crystal  symmetry  case  theory  remark  result
Pd2PtRh4(0001) surface  R3m  -  r2SCAN meta-GGA  on the Pt side of (0001), nearest to Pt  barrier to splitting gaseous H2 in r2SCAN 0.06 eV
ClI2La(010) surface  Cmcm  -  r2SCAN+rVV10  -  surface energy 0.1 J/m²
BeGeO3  R-3c  -  HSE06 hybrid DFT  -  theoretical least direct gap 5.23 eV; theoretical band gap with spin-orbit coupling 5.22 eV; density 5.22 g/cm³; energy above competing phases 153 meV/atom
Co2Si2Zr(001) surface  I4/mmm  sites: 2  the study of adsorption in the RPA (on RPBE's orbitals and structures)  -  energy of CO on one atom less that at its best other site, in the RPA 0.61 eV